[r2SCAN + SOC] Fe₅CoGa₂ (Pbam): Co orbital magnetic moment (spin quantization axis along c) = 0.077 μB
[r2SCAN] Ba₂IrO₄ (I4₁/acd): absolute local spin moment on Ir including SOC = 0.30 μB
[r2SCAN] a-Hf₁₆.₆₇Si₁₆.₆₇O₆₆.₆₇ (at.%), Ag interstitial (Agᵢ), mean over sites, Fermi level at the valence band's top, against fcc Ag (remark: the same calculation in HSE06 failed its lab check; a learned potential made the glass): formation energy of the defect with charge +2 = -1.41 eV, formation energy of the defect with charge +1 = -1.50 eV, formation energy of the defect with charge 0 = 2.35 eV, formation energy of the defect with charge -1 = 5.72 eV
[r2SCAN+rVV10] Cr(110) on Mo2C(110) (ζ-Fe2N structure): contact angle = 70 degrees
[r2SCAN] ZnO(0001) with a Fe₅Si₃ overlayer: interfacial energy σ = 1.35 J m-2
[r2SCAN] PtSnSi (R3̄m): EFG tensor eigenvalue Vzz for Pt = -3.42 ×10²¹ V/m², EFG asymmetry parameter η at the Pt site = 0.00
[HSE06 + SOC] Ba₃SrBi₂O₉ (P3̄m1), holes: (S²σ/τ)_max at room temperature = 33 ×10¹⁰ W/(m K² s), (S²σ/τ)_max at T = 600 K = 51 ×10¹⁰ W/(m K² s), (S²σ/τ)_max at T = 900 K = 56 ×10¹⁰ W/(m K² s)
[HSE06 + SOC] GeSn (Sn fraction 0.03125)/In₀.₄₃₇₅Al₀.₅₆₂₅As₀.₃₇₅P₀.₆₂₅ heterojunction grown on Ge(110) (remark: this method failed a lab check: barrier for electrons): band offset CBM(second layer) − CBM(first layer) = 0.204 eV
[r2SCAN] Zr₃Mg deposited on amorphous SiO₂ (remark: a learned potential made the glass): work of separation W_sep without relaxation = 1.597 J m-2
[r2SCAN+rVV10] cubic ZnTe(100)/tetragonal CdSnAs₂(100) stack, lattice match 3: interface dipole barrier = 0.20 eV
[r2SCAN + SOC] CrMnAs2 (Pmma): magnetocrystalline anisotropy energy per unit volume = 0.10 MJ/m³, anisotropy energy E_ani = 0.023 meV per magnetic atom, μ₀H_a = 0.23 T, magnetic hardness parameter κ = 0.31, theoretical (BH)_max = 168 kJ/m³
[r2SCAN + SOC] C₂₂H₂₂MnN₈O₆S₂ (P1̄): magnetocrystalline anisotropy energy per unit volume = 0.0016 MJ/m³, anisotropy energy E_ani = 0.0064 meV per magnetic atom
[DD-RSH-CAM] BaPdS₂ (Cmcm), missing S atom (v_S) (remark: further charges may be stable): (2+/+) double donor level above the valence band = 0.35 eV, (2+/+) double donor level below the conduction band = 1.60 eV, (+/0) donor level above the valence band = 1.26 eV, (+/0) donor level below the conduction band = 0.69 eV
[r2SCAN] Hf₂AuP (R3̄m): magnitude of the Au quadrupole coupling constant = 477 MHz, highest Au NQR frequency = 239 MHz
[r2SCAN with HSE06 band edges] F-terminated diamond(001) with a ScAg₄ overlayer (remark: this method failed its lab check): Ec − EF at the interface = 0.37 eV
[HSE06 + SOC] WTe₂ (P6̄m2): intrinsic c-axis conductivity normalised by the relaxation time τ at 600 K = 0.00016 ×10¹⁸ per Ω m s, intrinsic c-axis conductivity normalised by the relaxation time τ at 900 K = 0.0061 ×10¹⁸ per Ω m s
[r2SCAN with HSE06 band edges] YNbO4 (C2/m), O vacancy, site 4i at 0.13 0 0.97 (remark: further charges may be stable; By its imaginary polar vibration the perfect crystal would distort at 0 K, and these numbers are for the undistorted form): classical nonradiative hole-trapping barrier (defect charge +1 before capture) = 1.05 eV
[r2SCAN + SOC] TiCu9In2 (R-3m): orbital moment per Ti atom for M ∥ [0.50 1 0.06] = -0.018 μB
[r2SCAN] Sc3AuAl3Sn2 (P-62m): magnitude of the Au quadrupole coupling constant = 113 MHz, highest Au NQR frequency = 56.5 MHz
[r2SCAN] CaScPt₂ (P4/mmm): EFG tensor eigenvalue Vzz for Pt = -1.97 ×10²¹ V/m², EFG asymmetry parameter η at the Pt site = 0.00
[r2SCAN] Mg₈Ir (I4/mmm): EFG tensor eigenvalue Vzz for Ir = 7.46 ×10²¹ V/m², EFG asymmetry parameter η at the Ir site = 0.00, magnitude of the Ir quadrupole coupling constant = 147 MHz, highest Ir NQR frequency = 73.6 MHz
[HSE06] FrPuF₆ (R3̄): theoretical band gap = 3.87 eV
[r2SCAN+U] quadruple perovskite SmCu₃Fe₄O₁₂, at 300 K: frequency at which the normalised accumulated lattice thermal conductivity for 100 nm crystallites reaches 50% = 97 cm⁻¹, frequency at which the normalised accumulated lattice thermal conductivity for 100 nm crystallites reaches 90% = 281 cm⁻¹
[r2SCAN] Tb₂Mg (I4/mmm): energy above the hull (EAH) = 11 meV per atom